According to collision-limit rate theory on PW6B95-D3(BJ)//ωB97X-D3(BJ), gas-phase protolytic ligand exchange between AlF3 and CH3CH(CH3)OH forming Al(CH3CH(CH3)O)F2 and HF (remark: the same calculation in ωB97M-V missed its lab check on rates; no saddle was found, and the real rate may be far lower; the pair may be trapped as a complex) has a log10 of an upper bound on the high-pressure-limit rate coefficient in cm³ molecule⁻¹ s⁻¹ at 100 °C of -15.6, a log10 of an upper bound on the high-pressure-limit rate coefficient in cm³ molecule⁻¹ s⁻¹ at 200 °C of -14.6, a log10 of an upper bound on the high-pressure-limit rate coefficient in cm³ molecule⁻¹ s⁻¹ at 300 °C of -13.9 and a log10 of an upper bound on the high-pressure-limit rate coefficient in cm³ molecule⁻¹ s⁻¹ at 400 °C of -13.4. According to collision-limit rate theory on ωB97M-V//ωB97X-D3(BJ), the exchange reaction CoCl2(g) + AlH3(g) → CoHCl(g) + AlH2Cl(g) (remark: not checked against measurements; no saddle was found, and the real rate may be far lower; the pair may be trapped as a complex) has a log10 of an upper bound on the high-pressure-limit rate coefficient in cm³ molecule⁻¹ s⁻¹ at 100 °C of -9.4, a log10 of an upper bound on the high-pressure-limit rate coefficient in cm³ molecule⁻¹ s⁻¹ at 200 °C of -9.3, a log10 of an upper bound on the high-pressure-limit rate coefficient in cm³ molecule⁻¹ s⁻¹ at 300 °C of -9.3 and a log10 of an upper bound on the high-pressure-limit rate coefficient in cm³ molecule⁻¹ s⁻¹ at 400 °C of -9.2. According to collision-limit rate theory on r2SCAN-D4//ωB97X-D3(BJ), the reaction of HfF4 with N2H4 to form Hf(NH2NH)F3 and HF in the gas phase (remark: the same calculation in ωB97M-V missed its lab check on rates; no saddle was found, and the real rate may be far lower; a second search found a slower path, over a saddle) has a log10 of an upper bound on the high-pressure-limit rate coefficient in cm³ molecule⁻¹ s⁻¹ at 100 °C of -18.6, a log10 of an upper bound on the high-pressure-limit rate coefficient in cm³ molecule⁻¹ s⁻¹ at 200 °C of -16.7, a log10 of an upper bound on the high-pressure-limit rate coefficient in cm³ molecule⁻¹ s⁻¹ at 300 °C of -15.4 and a log10 of an upper bound on the high-pressure-limit rate coefficient in cm³ molecule⁻¹ s⁻¹ at 400 °C of -14.4. According to collision-limit rate theory on PW6B95-D3(BJ)//ωB97X-D3(BJ), the exchange reaction CuI(g) + Al(CH3)3(g) → Cu(CH3)(g) + Al(CH3)2I(g) (remark: not checked against measurements; no saddle was found, and the real rate may be far lower; the pair may be trapped as a complex) has a log10 of an upper bound on the high-pressure-limit rate coefficient in cm³ molecule⁻¹ s⁻¹ at 100 °C of -12.8, a log10 of an upper bound on the high-pressure-limit rate coefficient in cm³ molecule⁻¹ s⁻¹ at 200 °C of -12.0, a log10 of an upper bound on the high-pressure-limit rate coefficient in cm³ molecule⁻¹ s⁻¹ at 300 °C of -11.4 and a log10 of an upper bound on the high-pressure-limit rate coefficient in cm³ molecule⁻¹ s⁻¹ at 400 °C of -11.1. According to collision-limit rate theory on PBE0-D3(BJ)//ωB97X-D3(BJ), gas-phase protolytic ligand exchange between ScCl3 and (CH3)2NNH2 forming Sc(CH3N(CH3)NH)Cl2 and HCl (remark: the same calculation in ωB97M-V missed its lab check on rates; no saddle was found, and the real rate may be far lower; the pair may be trapped as a complex) has a log10 of an upper bound on the high-pressure-limit rate coefficient in cm³ molecule⁻¹ s⁻¹ at 100 °C of -12.6, a log10 of an upper bound on the high-pressure-limit rate coefficient in cm³ molecule⁻¹ s⁻¹ at 200 °C of -12.1, a log10 of an upper bound on the high-pressure-limit rate coefficient in cm³ molecule⁻¹ s⁻¹ at 300 °C of -11.8 and a log10 of an upper bound on the high-pressure-limit rate coefficient in cm³ molecule⁻¹ s⁻¹ at 400 °C of -11.5. At the collision theory for hard spheres 5 Å across level, the formation of Ti(N(CH3)2)F3 and Al(N(CH3)2)2F from TiF4 and Al(N(CH3)2)3 via gas-phase ligand exchange (remark: not checked against measurements; no saddle was found, and the real rate may be far lower; the pair may be trapped as a complex) shows a log10 of an upper bound on the high-pressure-limit rate coefficient in cm³ molecule⁻¹ s⁻¹ at 100 °C of -9.6, a log10 of an upper bound on the high-pressure-limit rate coefficient in cm³ molecule⁻¹ s⁻¹ at 200 °C of -9.5, a log10 of an upper bound on the high-pressure-limit rate coefficient in cm³ molecule⁻¹ s⁻¹ at 300 °C of -9.5 and a log10 of an upper bound on the high-pressure-limit rate coefficient in cm³ molecule⁻¹ s⁻¹ at 400 °C of -9.4. At the collision-limit rate theory on PW6B95-D3(BJ)//ωB97X-D3(BJ) level, gas-phase protolytic ligand exchange between RhCl(CO)2 and (CH3)3CNH2 forming Rh((CH3)3CNH)(CO)2 and HCl (remark: the same calculation in ωB97M-V missed its lab check on rates; no saddle was found, and the real rate may be far lower; the pair may be trapped as a complex) shows a log10 of an upper bound on the high-pressure-limit rate coefficient in cm³ molecule⁻¹ s⁻¹ at 100 °C of -20.9, a log10 of an upper bound on the high-pressure-limit rate coefficient in cm³ molecule⁻¹ s⁻¹ at 200 °C of -18.8, a log10 of an upper bound on the high-pressure-limit rate coefficient in cm³ molecule⁻¹ s⁻¹ at 300 °C of -17.5 and a log10 of an upper bound on the high-pressure-limit rate coefficient in cm³ molecule⁻¹ s⁻¹ at 400 °C of -16.5. According to collision-limit rate theory on r2SCAN-D4//ωB97X-D3(BJ), the gas-phase ligand exchange Sc(N(CH3)2)3 + AlH3 → ScH(N(CH3)2)2 + AlH2(N(CH3)2) (remark: not checked against measurements; no saddle was found, and the real rate may be far lower; the pair may be trapped as a complex) has a log10 of an upper bound on the high-pressure-limit rate coefficient in cm³ molecule⁻¹ s⁻¹ at 100 °C of -9.4, a log10 of an upper bound on the high-pressure-limit rate coefficient in cm³ molecule⁻¹ s⁻¹ at 200 °C of -9.4, a log10 of an upper bound on the high-pressure-limit rate coefficient in cm³ molecule⁻¹ s⁻¹ at 300 °C of -9.3 and a log10 of an upper bound on the high-pressure-limit rate coefficient in cm³ molecule⁻¹ s⁻¹ at 400 °C of -9.3. At the collision-limit rate theory on PBE0-D3(BJ)//ωB97X-D3(BJ) level, the gas-phase ligand exchange MoO2Br2 + AlCl3 → MoO2BrCl + AlBrCl2 (remark: not checked against measurements; no saddle was found, and the real rate may be far lower) shows a log10 of an upper bound on the high-pressure-limit rate coefficient in cm³ molecule⁻¹ s⁻¹ at 100 °C of -9.9, a log10 of an upper bound on the high-pressure-limit rate coefficient in cm³ molecule⁻¹ s⁻¹ at 200 °C of -9.8, a log10 of an upper bound on the high-pressure-limit rate coefficient in cm³ molecule⁻¹ s⁻¹ at 300 °C of -9.7 and a log10 of an upper bound on the high-pressure-limit rate coefficient in cm³ molecule⁻¹ s⁻¹ at 400 °C of -9.7. According to collision-limit rate theory on PBE0-D3(BJ)//ωB97X-D3(BJ), the gas-phase ligand exchange Ta(CH3)3Cl2 + AlH3 → TaH(CH3)3Cl + AlH2Cl (remark: not checked against measurements; no saddle was found, and the real rate may be far lower) has a log10 of an upper bound on the high-pressure-limit rate coefficient in cm³ molecule⁻¹ s⁻¹ at 100 °C of -10.9, a log10 of an upper bound on the high-pressure-limit rate coefficient in cm³ molecule⁻¹ s⁻¹ at 200 °C of -10.2, a log10 of an upper bound on the high-pressure-limit rate coefficient in cm³ molecule⁻¹ s⁻¹ at 300 °C of -9.8 and a log10 of an upper bound on the high-pressure-limit rate coefficient in cm³ molecule⁻¹ s⁻¹ at 400 °C of -9.6. According to collision theory for hard spheres 5 Å across, the gas-phase insertion reaction of SiH2 with SnCl4 giving Sn(SiH2Cl)Cl3 (remark: not checked against measurements; no saddle was found, and the real rate may be far lower; one step's saddle wasn't found in DFT; may be far slower at low pressure) has a log10 of an upper bound on the high-pressure-limit rate coefficient in cm³ molecule⁻¹ s⁻¹ at 100 °C of -9.4, a log10 of an upper bound on the high-pressure-limit rate coefficient in cm³ molecule⁻¹ s⁻¹ at 200 °C of -9.3, a log10 of an upper bound on the high-pressure-limit rate coefficient in cm³ molecule⁻¹ s⁻¹ at 300 °C of -9.3 and a log10 of an upper bound on the high-pressure-limit rate coefficient in cm³ molecule⁻¹ s⁻¹ at 400 °C of -9.2. According to collision theory for hard spheres 5 Å across, the gas-phase insertion TaBr5 + SiCl2 → Ta(SiBrCl2)Br4 (remark: not checked against measurements; no saddle was found, and the real rate may be far lower; may be far slower at low pressure) has a log10 of an upper bound on the high-pressure-limit rate coefficient in cm³ molecule⁻¹ s⁻¹ at 100 °C of -9.6, a log10 of an upper bound on the high-pressure-limit rate coefficient in cm³ molecule⁻¹ s⁻¹ at 200 °C of -9.6, a log10 of an upper bound on the high-pressure-limit rate coefficient in cm³ molecule⁻¹ s⁻¹ at 300 °C of -9.5 and a log10 of an upper bound on the high-pressure-limit rate coefficient in cm³ molecule⁻¹ s⁻¹ at 400 °C of -9.5. At the collision-limit rate theory on PW6B95-D3(BJ)//ωB97X-D3(BJ) level, the exchange reaction ZrF4(g) + AlH(CH3)2(g) → ZrHF3(g) + Al(CH3)2F(g) (remark: not checked against measurements; no saddle was found, and the real rate may be far lower; the pair may be trapped as a complex) shows a log10 of an upper bound on the high-pressure-limit rate coefficient in cm³ molecule⁻¹ s⁻¹ at 100 °C of -12.1, a log10 of an upper bound on the high-pressure-limit rate coefficient in cm³ molecule⁻¹ s⁻¹ at 200 °C of -11.4, a log10 of an upper bound on the high-pressure-limit rate coefficient in cm³ molecule⁻¹ s⁻¹ at 300 °C of -10.9 and a log10 of an upper bound on the high-pressure-limit rate coefficient in cm³ molecule⁻¹ s⁻¹ at 400 °C of -10.5. According to collision-limit rate theory on PBE0-D3(BJ)//ωB97X-D3(BJ), the exchange reaction TiI4(g) + AlH(CH3)2(g) → TiHI3(g) + Al(CH3)2I(g) (remark: not checked against measurements; no saddle was found, and the real rate may be far lower) has a log10 of an upper bound on the high-pressure-limit rate coefficient in cm³ molecule⁻¹ s⁻¹ at 100 °C of -10.2, a log10 of an upper bound on the high-pressure-limit rate coefficient in cm³ molecule⁻¹ s⁻¹ at 200 °C of -9.8, a log10 of an upper bound on the high-pressure-limit rate coefficient in cm³ molecule⁻¹ s⁻¹ at 300 °C of -9.6 and a log10 of an upper bound on the high-pressure-limit rate coefficient in cm³ molecule⁻¹ s⁻¹ at 400 °C of -9.5. At the collision-limit rate theory on ωB97M-V//ωB97X-D3(BJ) level, the exchange reaction TiI4(g) + AlH3(g) → TiHI3(g) + AlH2I(g) (remark: not checked against measurements; no saddle was found, and the real rate may be far lower; a second search found a slower path, over a saddle) shows a log10 of an upper bound on the high-pressure-limit rate coefficient in cm³ molecule⁻¹ s⁻¹ at 100 °C of -9.4, a log10 of an upper bound on the high-pressure-limit rate coefficient in cm³ molecule⁻¹ s⁻¹ at 200 °C of -9.3, a log10 of an upper bound on the high-pressure-limit rate coefficient in cm³ molecule⁻¹ s⁻¹ at 300 °C of -9.3 and a log10 of an upper bound on the high-pressure-limit rate coefficient in cm³ molecule⁻¹ s⁻¹ at 400 °C of -9.3. According to collision-limit rate theory on ωB97M-V//ωB97X-D3(BJ), the gas-phase protolysis ZnCl2 + HN(CH3)2 → Zn(N(CH3)2)Cl + HCl (remark: this method missed its lab check on rates; no saddle was found, and the real rate may be far lower) has a log10 of an upper bound on the high-pressure-limit rate coefficient in cm³ molecule⁻¹ s⁻¹ at 100 °C of -25.5, a log10 of an upper bound on the high-pressure-limit rate coefficient in cm³ molecule⁻¹ s⁻¹ at 200 °C of -22.1, a log10 of an upper bound on the high-pressure-limit rate coefficient in cm³ molecule⁻¹ s⁻¹ at 300 °C of -19.8 and a log10 of an upper bound on the high-pressure-limit rate coefficient in cm³ molecule⁻¹ s⁻¹ at 400 °C of -18.3. According to collision theory for hard spheres 5 Å across, the gas-phase insertion Al(CH3CH(CH3)O)(CH3)2 + SiH2 → Al(CH3CH(CH3)O)(SiH2CH3)(CH3) (remark: not checked against measurements; no saddle was found, and the real rate may be far lower; may be far slower at low pressure) has a log10 of an upper bound on the high-pressure-limit rate coefficient in cm³ molecule⁻¹ s⁻¹ at 100 °C of -9.3, a log10 of an upper bound on the high-pressure-limit rate coefficient in cm³ molecule⁻¹ s⁻¹ at 200 °C of -9.3, a log10 of an upper bound on the high-pressure-limit rate coefficient in cm³ molecule⁻¹ s⁻¹ at 300 °C of -9.3 and a log10 of an upper bound on the high-pressure-limit rate coefficient in cm³ molecule⁻¹ s⁻¹ at 400 °C of -9.2. According to collision theory for hard spheres 5 Å across, the homogeneous gas reaction in which Pt(CH3)2(CO) oxidatively adds SiH4 to afford PtH(SiH3)(CH3)2(CO) (remark: not checked against measurements; no saddle was found, and the real rate may be far lower; may be far slower at low pressure) has a log10 of an upper bound on the high-pressure-limit rate coefficient in cm³ molecule⁻¹ s⁻¹ at 100 °C of -9.4, a log10 of an upper bound on the high-pressure-limit rate coefficient in cm³ molecule⁻¹ s⁻¹ at 200 °C of -9.3, a log10 of an upper bound on the high-pressure-limit rate coefficient in cm³ molecule⁻¹ s⁻¹ at 300 °C of -9.3 and a log10 of an upper bound on the high-pressure-limit rate coefficient in cm³ molecule⁻¹ s⁻¹ at 400 °C of -9.3. According to collision-limit rate theory on PW6B95-D3(BJ)//ωB97X-D3(BJ), the reaction of CuI with HCOOH to form Cu(HCOO) and HI in the gas phase (remark: the same calculation in ωB97M-V missed its lab check on rates; no saddle was found, and the real rate may be far lower) has a log10 of an upper bound on the high-pressure-limit rate coefficient in cm³ molecule⁻¹ s⁻¹ at 100 °C of -22.3, a log10 of an upper bound on the high-pressure-limit rate coefficient in cm³ molecule⁻¹ s⁻¹ at 200 °C of -19.6, a log10 of an upper bound on the high-pressure-limit rate coefficient in cm³ molecule⁻¹ s⁻¹ at 300 °C of -17.9 and a log10 of an upper bound on the high-pressure-limit rate coefficient in cm³ molecule⁻¹ s⁻¹ at 400 °C of -16.6. According to collision-limit rate theory on r2SCAN-D4//ωB97X-D3(BJ), the gas-phase ligand exchange Ni(CH2CHCH2)Cp + Al(CH3)2Cl → NiCpCl + Al(CH2CHCH2)(CH3)2 (remark: not checked against measurements; no saddle was found, and the real rate may be far lower; one step's saddle wasn't found in DFT; needs a change of spin, so may be far slower) has a common logarithm of an upper bound on the second-order rate constant in cm³/molecule/s (100 °C, triplet reaction path, infinite-pressure limit) of -25.2, a common logarithm of an upper bound on the second-order rate constant in cm³/molecule/s (200 °C, triplet reaction path, infinite-pressure limit) of -21.7, a common logarithm of an upper bound on the second-order rate constant in cm³/molecule/s (300 °C, triplet reaction path, infinite-pressure limit) of -19.3 and a common logarithm of an upper bound on the second-order rate constant in cm³/molecule/s (400 °C, triplet reaction path, infinite-pressure limit) of -17.7. According to collision theory for hard spheres 5 Å across, the gas-phase insertion reaction of SiH2 with Ta(CH3)3Cl2 giving Ta(SiH2Cl)(CH3)3Cl (remark: not checked against measurements; no saddle was found, and the real rate may be far lower; may be far slower at low pressure) has a log10 of an upper bound on the high-pressure-limit rate coefficient in cm³ molecule⁻¹ s⁻¹ at 100 °C of -9.4, a log10 of an upper bound on the high-pressure-limit rate coefficient in cm³ molecule⁻¹ s⁻¹ at 200 °C of -9.3, a log10 of an upper bound on the high-pressure-limit rate coefficient in cm³ molecule⁻¹ s⁻¹ at 300 °C of -9.3 and a log10 of an upper bound on the high-pressure-limit rate coefficient in cm³ molecule⁻¹ s⁻¹ at 400 °C of -9.2. At the collision-limit rate theory on PBE0-D3(BJ)//ωB97X-D3(BJ) level, the gas-phase protolysis Cu(Me-amd) + CH3OH → Cu(CH3O) + HMe-amd (HMe-amd: N,N'-dimethylacetamidine, Me-amd: N,N'-dimethylacetamidinate) (remark: the same calculation in ωB97M-V missed its lab check on rates; no saddle was found, and the real rate may be far lower; the pair may be trapped as a complex) shows a log10 of an upper bound on the high-pressure-limit rate coefficient in cm³ molecule⁻¹ s⁻¹ at 100 °C of -16.3, a log10 of an upper bound on the high-pressure-limit rate coefficient in cm³ molecule⁻¹ s⁻¹ at 200 °C of -14.6, a log10 of an upper bound on the high-pressure-limit rate coefficient in cm³ molecule⁻¹ s⁻¹ at 300 °C of -13.5 and a log10 of an upper bound on the high-pressure-limit rate coefficient in cm³ molecule⁻¹ s⁻¹ at 400 °C of -12.7. According to collision theory for hard spheres 5 Å across, the exchange reaction MoCl4(g) + AlH3(g) → MoHCl3(g) + AlH2Cl(g) (remark: not checked against measurements; no saddle was found, and the real rate may be far lower) has a log10 of an upper bound on the high-pressure-limit rate coefficient in cm³ molecule⁻¹ s⁻¹ at 100 °C of -9.4, a log10 of an upper bound on the high-pressure-limit rate coefficient in cm³ molecule⁻¹ s⁻¹ at 200 °C of -9.3, a log10 of an upper bound on the high-pressure-limit rate coefficient in cm³ molecule⁻¹ s⁻¹ at 300 °C of -9.3 and a log10 of an upper bound on the high-pressure-limit rate coefficient in cm³ molecule⁻¹ s⁻¹ at 400 °C of -9.2. According to collision-limit rate theory on CCSD(T)//ωB97X-D3(BJ), the gas-phase ligand exchange Ni(CH2CHCH2)Cp + AlI3 → NiCpI + Al(CH2CHCH2)I2 (remark: not checked against measurements; no saddle was found, and the real rate may be far lower; a large T1 diagnostic; needs a change of spin, so may be far slower) has a common logarithm of an upper bound on the second-order rate constant in cm³/molecule/s (100 °C, triplet reaction path, infinite-pressure limit) of -20.3, a common logarithm of an upper bound on the second-order rate constant in cm³/molecule/s (200 °C, triplet reaction path, infinite-pressure limit) of -17.7, a common logarithm of an upper bound on the second-order rate constant in cm³/molecule/s (300 °C, triplet reaction path, infinite-pressure limit) of -16.0 and a common logarithm of an upper bound on the second-order rate constant in cm³/molecule/s (400 °C, triplet reaction path, infinite-pressure limit) of -14.8.